r²SCAN run on Ge3Pd2SiTi4 (Amm2) finished: mean distance from Ge to its 9 nearest neighbours = 2.619 Å
r²SCAN run on ZrFe5Ga7 (Cm) finished: lattice constant a = 9.915 Å, lattice constant b = 8.557 Å, lattice constant c = 5.031 Å
r²SCAN run on Cs2LuAgCl6 (Fm-3m), neutral Cl vacancy, 40-atom cell finished: mean outward shift of the defect site's first shell of neighbours = -0.852 Å, largest shift of a host atom = 1.557 Å
r²SCAN run on As2Pd7Te2Zn (C2/m), point defect Ni_Pd (6-fold site), 1 of 28 replaced finished: density of states within about 0.4 eV of the Fermi level = 0.419 states/eV per atom
PBEsol+DMFT run on Co3CuNi2S8 (R3m), point defect Cd_Ni (4-fold site), 1 of 4 replaced finished: largest lasting moment of a d shell in the paramagnet = 0.160 μB, largest instantaneous moment of a d shell = 1.303 μB
PET-MAD-S 1.6 (machine-learned potential) run on Hg2Pb4SnTe8Zn (C2/m) finished: elastic Debye temperature = 144.4 K
r²SCAN run on GaIn5Sr2Zn2 (Amm2) finished: bulk modulus = 49 GPa
r²SCAN run on CaCoNiSi2(100) (I-4m2), 7.7 Å thick film finished: computed band gap = 0.00 eV
HSE12s run on Sr3Ag11 (C2/m) finished: density of states within about 0.4 eV of the Fermi level = 0.307 states/eV per atom
GGA-PBEsol run on RhRuTiZn(110) (P4mm), 4.3 Å thick film finished: work function = 4.68 eV
r²SCAN run on LiNaPb2S3 (Cm) (remark: doubtful: the cell and its end members may not have kept one structure) finished: energy of mixing from Na2Pb2S3 and Li2Pb2S3 in the C2/m structure = 17.44 meV/atom
v2-sregTM run on BiSn2Sr2(110) (Cmmm), 13.1 Å thick film finished: work function = 3.19 eV
GGA-PBEsol run on O6Sc2TiV (R3), neutral point defect Vac_Sc (site 2 of 2), 40-site supercell (remark: not the ground state) finished: net spin moment of the cell = 9 μB, largest spin moment on one atom = 1.473 μB
r²SCAN run on ZrPd14Sn (P4/mmm) finished: lattice constant a = 5.618 Å, lattice constant c = 7.847 Å
HSE run on Ba3In2P4 (C2/c) finished: lattice constant a = 14.04 Å, lattice constant b = 10.88 Å, lattice constant c = 7.119 Å
HSE run on BiO4Sb (I41/a) finished: computed band gap = 3.79 eV